pyrite-type ruthenium(IV) oxide / vdW-DF2 / ΔE_f: -1.28 eV/atom; vs measured: RuO2 (tetragonal, P42/mnm): formation enthalpy -305 kJ/mol (298 K)